Computed values

initially clean α-Al<sub>2</sub>O<sub>3</sub>(0001) after 1:2 replacement of oxygen by chlorine (2.9 O nm⁻² replaced), 1.37 nm² cell
functional: r2SCAN+rVV10
remark: a rebuilt layer, which a real surface needn't reach
avg. Al-O back bond length, surface before modification, intact bonds, surface Al with 1 added Cl: 1.765 Å
average backbond length to O after the modification for surface Al bound to 1 of the added Cl (intact backbonds only): 1.798 Å